First-principles data

Calculations on Zr4CoSi (P4/mcc) with r²SCAN yield a net moment of 0.0 μB per atom.
With r2SCAN+rVV10, we obtain for Y₃InTe₆ (Cmc2₁, #36) a bulk over shear modulus of 2.05, a longitudinal sound speed of 3.57 km/s, a transverse sound speed of 1.94 km/s, a mean sound speed of 2.16 km/s, a Debye temperature of 201 K and a minimum lattice thermal conductivity of 0.40 W/(m K).